First-principles data

1. isolated neutral Li–Te diatomic system, state: lowest found, energy reference: free atoms: scalar-relativistic Hartree-Fock (remark: not checked against measurements) pair potential V(r) at r = 1.4 Å 8.937 eV, pair potential V(r) at r = 1.5 Å 6.049 eV, pair potential V(r) at r = 1.6 Å 3.920 eV, pair potential V(r) at r = 1.8 Å 1.242 eV, pair potential V(r) at r = 2 Å -0.448 eV